Calculated properties

formula	symmetry	functional	dimensionless figure of merit at 900 K, optimised over electron concentration, with the phonon thermal conductivity scaled from 300 K
Mg3BN3	P4/mmm	derived from AMSET without the carriers' screening of phonons (r2SCAN's bands fitted to HSE06's, with spin-orbit coupling), and from the phonons' Boltzmann equation (r2SCAN)	0.050
Al<sub>5</sub>C<sub>3</sub>N	P6<sub>3</sub>/mmc, #194	derived from AMSET without the carriers' screening of phonons (r2SCAN's bands fitted to HSE06's, with spin-orbit coupling), and from the phonons' Boltzmann equation (r2SCAN)	0.19